Computed values

formula	space group	case	theory	remark	result
Sr₆Ag₃AlSn₂	C2, monoclinic	ε_[001] = +1%, uniaxial	DFT (PBEsol)	-	electronic DOS in a window of about ±0.4 eV centered on the Fermi energy 0.719 states/eV per atom; elastic strain energy 0.446 meV/atom; axial stress under uniaxial loading (tensile positive) 0.354 GPa
V₂W	P3̄m1, trigonal	-	DFT (r2SCAN)	-	electronic DOS in a window of about ±0.4 eV centered on the Fermi energy 1.126 states/eV per atom
Au₃SbSe₄	I4̄2m, tetragonal	-	vdW-DF2	-	electronic DOS in a window of about ±0.4 eV centered on the Fermi energy 0.647 states/eV per atom
Y₂MnFe₃Al₄C₂	Fmmm, orthorhombic	-	DFT (LDA)	-	electronic DOS in a window of about ±0.4 eV centered on the Fermi energy 0.642 states/eV per atom
WPt2Ni	P4/mmm	-	hybrid DFT (HSE06)	-	electronic DOS in a window of about ±0.4 eV centered on the Fermi energy 0.527 states/eV per atom; spin polarisation near the Fermi level 55.60 %; largest single-site spin moment (m_max) 1.226 μB
CrRu3	Pm-3m	-	DFT (PBEsol)	-	electronic DOS in a window of about ±0.4 eV centered on the Fermi energy 1.149 states/eV per atom; highest zone-center phonon frequency of the computed cell 264.3 cm-1
Ta3S2	I4/mmm	-	r²SCAN+rVV10+SOC	-	electronic DOS in a window of about ±0.4 eV centered on the Fermi energy 0.504 states/eV per atom
BaSr₂ZrAl₂O₉	P3̄m1, trigonal	-	DFT (PBEsol)	-	electronic DOS in a window of about ±0.4 eV centered on the Fermi energy 0.632 states/eV per atom; Voigt–Reuss–Hill shear modulus 80.80 GPa; VRH Young's modulus 206.6 GPa; c11 262.4 GPa; c12 104.2 GPa; c13 100.8 GPa
VZn2Al	C2/m	-	DFT (r2SCAN)	-	electronic DOS in a window of about ±0.4 eV centered on the Fermi energy 0.336 states/eV per atom; highest zone-center phonon frequency of the computed cell 353.3 cm-1
Pb₂Be₄S₃Se₃	P3m1, trigonal	-	r²SCAN+rVV10	-	electronic DOS in a window of about ±0.4 eV centered on the Fermi energy 0.208 states/eV per atom
Sr₄Pd₄Sb₃As	Imm2, orthorhombic	-	DFT (r2SCAN)	doubtful	electronic DOS in a window of about ±0.4 eV centered on the Fermi energy 0.608 states/eV per atom
TiGaB	P6̄m2, hexagonal	-	DFT (r2SCAN)	-	electronic DOS in a window of about ±0.4 eV centered on the Fermi energy 0.214 states/eV per atom; highest zone-center phonon frequency of the computed cell 667.8 cm-1
Ca₂CdPd₂	C2/m, monoclinic	-	hybrid DFT (HSE06)	-	electronic DOS in a window of about ±0.4 eV centered on the Fermi energy 0.356 states/eV per atom
Ta₄Se₃S₅	P3m1, trigonal	with the lattice vectors of Pd₄Se₃S₅	r²SCAN+rVV10	-	electronic DOS in a window of about ±0.4 eV centered on the Fermi energy 0.600 states/eV per atom
SnW₄S₃Se₇	P3m1, trigonal	-	r²SCAN+rVV10	-	electronic DOS in a window of about ±0.4 eV centered on the Fermi energy 0.367 states/eV per atom
Zr₄AlB₇	P6̄m2, hexagonal	-	hybrid DFT (HSE06)	-	electronic DOS in a window of about ±0.4 eV centered on the Fermi energy 0.098 states/eV per atom; highest zone-center phonon frequency of the computed cell 805.9 cm-1
SrMgAuSi2	F222	-	LDA (VWN)	-	electronic DOS in a window of about ±0.4 eV centered on the Fermi energy 0.241 states/eV per atom
La₂PdZn₂	C2/m, monoclinic	-	AM05	-	electronic DOS in a window of about ±0.4 eV centered on the Fermi energy 0.684 states/eV per atom
ZrAl₂B₆	R3̄m, rhombohedral	-	hybrid DFT (HSE06)	-	electronic DOS in a window of about ±0.4 eV centered on the Fermi energy 0.169 states/eV per atom
WTiMo₂Te₈	Pmm2, orthorhombic	-	hybrid DFT (HSE06)	doubtful: the cell's symmetry or starting geometry may have kept it from a lower structure	electronic DOS in a window of about ±0.4 eV centered on the Fermi energy 0.314 states/eV per atom
Nb₁₁Os	Immm, orthorhombic	under an applied pressure of 6 GPa	hybrid DFT (HSE06)	-	electronic DOS in a window of about ±0.4 eV centered on the Fermi energy 0.871 states/eV per atom
Ta₅Co	P2/m, monoclinic	-	rev-vdW-DF2	-	electronic DOS in a window of about ±0.4 eV centered on the Fermi energy 0.849 states/eV per atom; spin polarisation near the Fermi level 0.88 %; largest single-site spin moment (m_max) 0.709 μB
Li₃Rh₆Si₂Ge	Immm, orthorhombic	-	r²SCAN+rVV10	-	electronic DOS in a window of about ±0.4 eV centered on the Fermi energy 0.238 states/eV per atom; alloy formation enthalpy from the Fm3̄m parent compounds LiRh₂Ge and LiRh₂Si 2.218 meV/atom
Mo₂InGaO₆	Pm, monoclinic	-	rVV10	-	electronic DOS in a window of about ±0.4 eV centered on the Fermi energy 0.268 states/eV per atom; largest single-site spin moment (m_max) 1.793 μB
HfNb2C2	C2/m	-	HISS	-	electronic DOS in a window of about ±0.4 eV centered on the Fermi energy 0.238 states/eV per atom
LaRh₂PdB	P4/mmm, tetragonal	-	hybrid DFT (HSE06)	-	electronic DOS in a window of about ±0.4 eV centered on the Fermi energy 0.160 states/eV per atom; highest zone-center phonon frequency of the computed cell 581.0 cm-1
ScPdNi₄	F4̄3m, cubic	-	r²SCAN+rVV10	-	electronic DOS in a window of about ±0.4 eV centered on the Fermi energy 1.145 states/eV per atom
PtNiCuAl2	Cm	-	WC	-	electronic DOS in a window of about ±0.4 eV centered on the Fermi energy 0.451 states/eV per atom
Ca₂MgPd₂	C2/m, monoclinic	-	hybrid DFT (HSE06)	-	electronic DOS in a window of about ±0.4 eV centered on the Fermi energy 0.349 states/eV per atom
Ca₁₀CuAg	I4/mmm, tetragonal	ε_biax = +2.4% in the (110) plane	hybrid DFT (HSE06)	-	electronic DOS in a window of about ±0.4 eV centered on the Fermi energy 0.833 states/eV per atom; elastic strain energy 6.248 meV/atom; average in-plane normal stress (+ tensile, − compressive) 1.012 GPa
InGa₄As₂N₂Sb	Cm, monoclinic	-	DFT (LDA)	-	electronic DOS in a window of about ±0.4 eV centered on the Fermi energy 0.098 states/eV per atom
Ti3C2Ta	P63/mmc	-	DFT (PBEsol)	-	electronic DOS in a window of about ±0.4 eV centered on the Fermi energy 0.593 states/eV per atom